DFT results

RPBE//rev-vdW-DF2 predicts that the reaction CCCC* → 2 C2* on Si-terminated MnP-type RhSi(011) (axes b < a < c) (remark: not checked against measurements) has an energy change of the surface reaction, each species adsorbed on its own of 0.87 eV. r2SCAN+rVV10 gives one NO molecule in amorphous Si4O5N2 (at one cell's bottleneck, in a ring of 6 Si, 1 N and 5 O atoms, centred 1.97 Å from the nearest atom of the undisturbed glass, closest contact N to O 2.33 Å) (remark: not checked against measurements; a learned potential made the glass; the search can miss sites where the gas takes an electron or reacts) a permeation activation energy E_P (maximum along the most favorable pathway through the glass, measured from the free gas) of 1.24 eV, a diffusion barrier (highest point on the lowest-barrier path through the glass, relative to the lowest-energy site) of 1.62 eV and a change in the permeation barrier due to zero-point motion of 0.06 eV. r2SCAN+rVV10 gives pyridine adsorbed on bare anatase TiO2(101) (adsorbed as the whole molecule, 0.86 per square nanometre) an E_def(surface) of 0.25 eV, an E_def(adsorbate) of 0.02 eV, an interaction energy of the deformed adsorbate and surface of -1.62 eV and a nonlocal correlation contribution to the adsorption energy (dispersion) of -0.30 eV. harmonic transition-state theory on rev-vdW-DF2 gives CH3CH2CHC(ads) → CH3CHCHC(ads) + H(ads) on Al-terminated θ-phase CuAl2(001) (remark: this method missed its lab check on barriers) a log10 of the forward rate constant in s⁻¹ at 200 °C of 4.6, a log10 of the forward rate constant in s⁻¹ at 300 °C of 6.1, a log10 of the forward rate constant in s⁻¹ at 400 °C of 7.1 and a log10 of the reverse reaction rate per site in s⁻¹ at unit coverages and 300 °C of 7.1. PBEsol predicts that aluminum-doped ZrO2, antipolar orthorhombic phase (Pbca), 6.25% of cation sites doped, 1.56% of oxygen sites vacant as compensation (epitaxially strained to the (111) plane of the polar phase at -3% biaxial strain, in its own lowest-energy orientation, single Zr30Al2O63 SQS) (remark: not checked against measurements) has a shortest axis of the pseudocubic unit cell of 4.981 Å, an intermediate pseudocubic lattice parameter of 5.029 Å and a longest edge of the pseudocubic cell of 5.163 Å. r2SCAN+rVV10 gives monoclinic (P21/c) ZrO2 with Sc on 3.12% of the cation sites and V on 3.12% of the cation sites (stress-free, one quasi-random Zr30ScVO64 cell) a mean atomic charge of Sc from Bader analysis of 2.13 e, a mean atomic charge of Zr from Bader analysis of 2.68 e, a mean atomic charge of V from Bader analysis of 2.36 e and a mean atomic charge of O from Bader analysis of -1.33 e. r2SCAN+rVV10 predicts that O-deficient Y-doped monoclinic Hf0.5Zr0.5O2 (P21/c), 6.25% of cations replaced by Y, 1.56% of O sites vacant to balance the dopant and 3.12% more vacant and uncompensated (σ = 0, single SQS configuration, Hf15Zr15Y2O61) (remark: not checked against measurements; a structure wasn't relaxed in its final electronic state; an electronic state is unsure) has a shortest axis of the pseudocubic unit cell of 5.137 Å, an intermediate pseudocubic lattice parameter of 5.210 Å and a longest edge of the pseudocubic cell of 5.290 Å. rev-vdW-DF2//r2SCAN+rVV10 predicts that the reaction O-H* + SiMe3(NHSiMe3) → O-SiMe3* + SiMe3(NH2) (SiMe3(NHSiMe3) = hexamethyldisilazane) on methylated a-SiO2 (SiOCH model) with 2.8 Si-CH3 and 1.4 OH per nm² (1.45 nm² surface unit cell) (remark: r2SCAN+rVV10 missed its lab check on barriers; one patch of a glass that a learned potential made; the slab may have a lower form) has an activation energy E_a referenced to the adsorbed state of 0.75 eV and a ΔE_TS (vs. separated reactants) of -0.20 eV.